DFT results

With rev-vdW-DF2, we obtain for AsS2 in C2/m, no. 12 (uniaxially strained by +2% along [010]) an electron effective mass of 0.43 electron masses.

With GGA-PBEsol, we obtain for Y2SeO6 in I-42m, no. 121 (with the lattice vectors of Y2SO6) an electron effective mass of 0.73 electron masses.

With rVV10, we obtain for C6H17SbN2O5 in P-1 (on the lattice of C6H17AsN2O5) an electron effective mass of 1.28 electron masses.

Calculations on Ca2ZrSnS6 in P21/c, no. 14 ((001) in-plane biaxial strain of +0.8%) with GGA-PBEsol yield an electron effective mass of 0.47 electron masses.

With revTPSS, we obtain for Mg2SnTe4 in I-42m, no. 121 an electron effective mass of 0.51 electron masses.

With GGA-PBEsol, we obtain for HfSnO4 in Pm, no. 6 (remark: doubtful: the cells may differ in a second way, such as a distortion that only some of them made, so their differences needn't come from the stated change) an electron effective mass of 0.31 electron masses.

With r²SCAN, we obtain for Al2B6N5P3 in P3m1, no. 156 (remark: doubtful) an electron effective mass of 0.66 electron masses.

Calculations on LiTaS3 in Pnma, no. 62 ((010) in-plane biaxial strain of +3%) with GGA-PBEsol yield an electron effective mass of 0.60 electron masses.

Calculations on Ga4Se3S in P63mc (at 4.5 GPa) with r2SCAN+D3(BJ) yield an electron effective mass of 0.36 electron masses.

With GGA-PBEsol, we obtain for RuAgF6 in P-31c, no. 163 (external pressure of 5 GPa) an electron effective mass of 1.97 electron masses.

Calculations on P4Se2S3 in C2/c, no. 15 with rev-vdW-DF2 yield an electron effective mass of 0.52 electron masses.

With r²SCAN, we obtain for YGaS3 in Pnma, no. 62 (remark: doubtful) an electron effective mass of 1.09 electron masses.

Calculations on N in C2/m (at 2 GPa) with HLE16 yield an electron effective mass of 2.27 electron masses.

Calculations on C10H6F6N2O2 in P-1, no. 2 with LDA (remark: doubtful) yield an electron effective mass of 2.34 electron masses.

With r2SCAN+rVV10, we obtain for tin dibromide in Pnma, no. 62 (uniaxially strained by +1.5% along [001]) an electron effective mass of 0.61 electron masses.

With GAM, we obtain for pyrochlore indium pyrosilicate an electron effective mass of 0.27 electron masses.

Calculations on In2Ge2O5 in P-3m1, no. 164 with LDA (remark: doubtful: the gap is so narrow that the bands may be inverted) yield an electron effective mass of 0.17 electron masses.

With HSE06, we obtain for ordered In0.5Al0.5BAs2 in I-42m, no. 121 an electron effective mass of 0.23 electron masses.

Calculations on ordered Cs0.5K0.5HI2 in I422, no. 97 with GGA-PBEsol (remark: doubtful) yield an electron effective mass of 0.31 electron masses.

With revTPSS, we obtain for C10H15N3O8 in P1 (remark: doubtful) an electron effective mass of 4.61 electron masses.

Calculations on PbTeWO6 in P3, no. 143 with mTASK yield an electron effective mass of 1.15 electron masses.

Calculations on ordered Zn0.5Cd0.5S0.5Se0.25Te0.25 in Aem2, no. 39 with r²SCAN yield an electron effective mass of 0.13 electron masses.

Calculations on strontium acetylide in C2/m, no. 12 with MS2 yield an electron effective mass of 0.53 electron masses.

Calculations on HP1-SiS2 in P21/c (+1.2% shear strain between [010] and [100]) with BLYP+D3 (remark: doubtful) yield an electron effective mass of 0.63 electron masses.

With GLLB-SC, we obtain for Al4SiC4 in P63mc (at 4.5 GPa) an electron effective mass of 0.35 electron masses.

With HSE06, we obtain for MgLi2SnS4 in P-42m, no. 111 (remark: doubtful) an electron effective mass of 0.31 electron masses.

Calculations on CFN in Imm2, no. 44 (external pressure of 1 GPa) with HSE06+D3 yield an electron effective mass of 0.77 electron masses.

Calculations on HfMo2S8 in P-3m1, no. 164 with rev-vdW-DF2 (remark: doubtful: it relaxed to a cell whose proportions differ from the given one's by over 8%) yield an electron effective mass of 0.82 electron masses.

Calculations on 21R-carborundum (+4.5% shear deformation between [1-100] and [0001]) with GFN1-xTB (tight binding) (remark: doubtful) yield an electron effective mass of 0.62 electron masses. When unstrained SiC (alpha, wurtzite, P63mc) is measured, the electron mass is 0.6 m_e (300 K).

With r2SCAN+D3(BJ), we obtain for C8H10P2 in P21/c, no. 14 (external pressure of 4 GPa) (remark: doubtful) an electron effective mass of 1.59 electron masses.

Calculations on Li4Sr4As3P in Pm (at 1 GPa) with HSE06 yield an electron effective mass of 0.45 electron masses.

With r²SCAN, we obtain for Sc2CuAgO4 in C2/m, no. 12 an electron effective mass of 0.68 electron masses.